We ran rev-vdW-DF2 on an ordered monolayer of the amine C4H11N (R-NH2 → RNH2*, R = butyl) on bare β-Mo2N(001) (3.69 molecules per nm², 2 per cell) (remark: r2SCAN+rVV10's magnetism here may be an artefact) and found that its n(gauche) for the tail bonds is 0 per cell, its average number of bonds anchoring the adsorbate to the surface is 1 per molecule and its bond length ⟨r(N_mol–Mo_surf)⟩ is 2.29 angstrom.